AuBaCaSb (F4̄3m) by PET-OMAD-S (machine-learned potential) -> lowest Γ-point phonon frequency excluding acoustic modes (imaginary reported as negative) 40.07 cm^-1
MgBi2O6 (P-31m) by GGA-PBEsol (remark: doubtful: the gap is so narrow that the bands may be inverted) -> me* 0.13 m0
PbSc₂ (P6₃/mmc) by LDA -> near-Fermi-level density of states (DOS, window half-width ≈ 0.2 eV) 1.614 states/eV per atom
IrMgZn (Amm2) by r²SCAN -> V/N 14.6 Å³ per atom
TiRuAl5 (P4/mmm) by GGA-PBEsol -> ΔEf -0.44 eV atom⁻¹
CdTi₂ (I4/mmm) by HISS -> lowest Γ-point phonon frequency excluding acoustic modes (imaginary reported as negative) 105.3 cm^-1
GeLa₂PTe₂Y₂ (P2/m) by r2SCAN+D3(BJ)+SOC -> V/N 29.0 Å³ per atom
Cl₅Cs₄Tl (I4) by GGA-PBEsol (remark: doubtful) -> directional harmonic mean hole mass ⟨1/mh*⟩⁻¹ 2.020 m0